Calculated properties

compound & system & theory & remark & result \\
\hline
RuO4 adsorbed on a free monolayer of MoS2, with one top S in 16 missing & coverage 0.72 per nm², intact & rev-vdW-DF2//r2SCAN+rVV10 & not checked against measurements; at best metastable, as a reacted form is lower in r2SCAN+rVV10 & adsorption energy E_ads (negative = exothermic) -0.38 eV \\
TeEt2 adsorbed on hydroxylated α-Al2O3(0001), with 15.3 bridging OH per nm² & coverage 0.73 per nm², intact & r2SCAN+rVV10 & not checked against measurements & adsorption energy E_ads (negative = exothermic) -0.69 eV \\
Si(nPr)Cl3 adsorbed on amorphous SiO2 with 4.1 OH per nm² & coverage 0.69 per nm², intact & HSE06-D3//r2SCAN+rVV10 & the same calculation in r2SCAN+rVV10 missed its lab check; one small patch, and a learned potential made the glass; the surface is metastable, as it has a lower form & adsorption energy E_ads (negative = exothermic) -0.99 eV \\
Zr(NMe2)4 adsorbed on Si(110), with one H on each top Si atom & coverage 0.80 per nm², intact & ωB97M-V//r2SCAN+rVV10 & not checked against measurements & adsorption energy E_ads (negative = exothermic) -0.71 eV \\
O2 adsorbed on amorphous HfO2 with 6.7 OH per nm² & coverage 0.84 per nm², intact & ωB97M-V//r2SCAN+rVV10 & not checked against measurements; one small patch, and a learned potential made the glass & adsorption energy E_ads (negative = exothermic) -0.27 eV \\
SiI4 adsorbed on Si0.5Ge0.5(100)-(2×1), with one H on each dimer atom & coverage 0.82 per nm², intact & r2SCAN+rVV10 & not checked against measurements; one random arrangement of the alloy & adsorption energy E_ads (negative = exothermic) -0.48 eV \\
H₂O adsorbed on the amorphous InGaZnO₄ surface carrying 6.9 OH per square nanometre & coverage 0.86 per nm², intact & RPBE-D3//r2SCAN+rVV10 & not checked against measurements; one small patch, and a learned potential made the glass; the surface is metastable, as it has a lower form & adsorption energy E_ads (negative = exothermic) -0.73 eV \\
PF₃(ads) on I-precovered Mo(110) with an I areal density of 3.4 × 10^14 cm⁻² & 1.75 nm² cell & optB88-vdW//rev-vdW-DF2 & the same calculation in rev-vdW-DF2 missed its lab check on clean surfaces & E_ads (negative if bound) -1.64 eV \\
trifluoroacetylacetone (enol) adsorbed on β-Si3N4(0001) with 6.0 NH2 and 6.0 NH per nm² & coverage 0.67 per nm², intact & r2SCAN+rVV10 & not checked against measurements; at best metastable, as a reacted form is lower in r2SCAN+rVV10 & adsorption energy E_ads (negative = exothermic) -0.58 eV \\
adsorbed TiI₄ on N/Ti-terminated TiN(100) & - & r2SCAN+rVV10//rev-vdW-DF2 & the same calculation in rev-vdW-DF2 missed its lab check; an adsorbed state has a lower form, perhaps behind a barrier & E_ads (negative if bound) -2.62 eV; formation energy E_f with respect to solid titanium and gaseous HI and H₂ -7.39 eV \\
dicobalt hexacarbonyl tert-butylacetylene adsorbed on Ru(0001), with a quarter layer of O in hcp hollows (2×2) & coverage 0.57 per nm², intact & rev-vdW-DF2 & not checked against measurements; partly dissociated, with a bond stretched by over 18%; at best metastable, as a reacted form is lower in r2SCAN+rVV10; a bond of the surface opens & adsorption energy E_ads (negative = exothermic) -3.28 eV \\
ZnCl₂(ads) on Zn-precovered Rh(111) with an Zn areal density of 11.9 × 10^14 cm⁻² & 1.01 nm² cell & optB88-vdW//rev-vdW-DF2 & the same calculation in rev-vdW-DF2 missed its lab check on clean surfaces; the surface itself rearranges; an adsorbed state may be short-lived & E_ads (negative if bound) -2.95 eV \\
Mo(CO)₆ adsorbed on the bare (111) facet of Ni & coverage 1.20 per nm², intact & r2SCAN+rVV10 & this method missed its lab check; at best metastable, as a reacted form is lower in r2SCAN+rVV10 & adsorption energy E_ads (negative = exothermic) -2.83 eV \\
aniline adsorbed on Ge(100)-(2×1), with one OH and one H on each dimer, and every OH on the same side of the row & coverage 0.78 per nm², intact & RPBE-D3//r2SCAN+rVV10 & not checked against measurements & adsorption energy E_ads (negative = exothermic) -0.76 eV \\
H/β-Mo₂N(001) (bare surface) & coverage 0.69 per nm² & r2SCAN+rVV10 & this method missed its lab check; the surface is metastable, as it has a lower form & adsorption energy E_ads (negative = exothermic) -2.82 eV; adsorption energy referenced to half a gas-phase H₂ molecule -0.49 eV \\
hexafluorobutadiene adsorbed on θ-TaN(0001), with a full layer of NH in the places of the next N & coverage 1.12 per nm², intact & vdW-DF2 & not checked against measurements; an idealized termination & adsorption energy E_ads (negative = exothermic) -0.41 eV \\